First-principles data

F6 Ga1 Tl1 (space group R-3) was studied in WC, where its conduction-band effective mass equals 0.54 m_0.
Within GGA-PBEsol, Ag3 Ba3 Ca1 Pd3 Sr2 (space group C2) (+2% biaxial strain in the (100) plane, other dimensions held) is found to have an electronic DOS in a window of about ±0.4 eV centered on the Fermi energy of 0.514 states/eV per atom, a strain energy E<sub>s</sub> of 5.582 meV/atom and a mean in-plane stress (negative in compression) of 1.437 GPa.
Within HSE06+D3(BJ), eriochalcite (H<sub>4</sub>CuO<sub>2</sub>Cl<sub>2</sub>) (at 2.5 GPa) is found to have a net magnetic moment μ of 0.11 μB per atom.
Within BLYP, Al1 Fe3 Mg2 (space group R-3m) is found to have an electronic DOS in a window of about ±0.2 eV centered on the Fermi energy of 0.925 states/eV per atom, a spin polarization near E<sub>F</sub> of -43.94 % and a maximum local spin moment of 1.971 μ_B.
Within r²SCAN, As1 Ga3 N2 (space group R32) is found to have a conduction-band effective mass of 0.23 m_0.
Within r²SCAN, Hf1 N2 Si1 Ti4 (space group P-6m2) is found to have a lattice parameter along the a axis of 3.006 Å, a lattice parameter c of 13.80 Å, a crystallographic density D<sub>x</sub> of 6.552 g/cm³ and a mean nearest-neighbor separation of 2.274 Å.
Ge2 Pt3 Si1 Ti3 (space group Imm2) (+1.6% biaxial strain in the (001) plane) was studied in MACE-MPA-0 (machine-learned potential), where its volume equals 17.9 A^3/atom.
Within HSE, perovskite cesium cadmium fluoride is found to have a volume of 18.4 A^3/atom.